First-principles data

At the r²SCAN level, FeAlSn (I4mm) shows a density of 7.224 g/cm³, a mean distance to the nearest neighbour of 2.618 Å, a lattice constant a of 3.298 Å, a lattice constant c of 8.516 Å and a mean distance from the Sn site to its 10 nearest neighbours of 2.781 Å.